| compound | symmetry | system | theory | result |
|---|---|---|---|---|
| Na6Cl5Br | C2/m, No. 12 | neutral missing Na atom (next to 1 Br and 5 Cl), 36 atoms per supercell | HSE | calculated widest gap near the Fermi level 5.989 eV; calculated gap between filled and empty levels 0.000 eV; net spin moment of the cell 1 μB; largest spin moment on one atom 0.307 μB |
| HfZrTi2O8 | P2, No. 3 | neutral Zr on the Ti site (site 2 of 2), 24 atoms per supercell | r²SCAN | calculated widest gap near the Fermi level 3.466 eV; calculated gap between filled and empty levels 3.466 eV |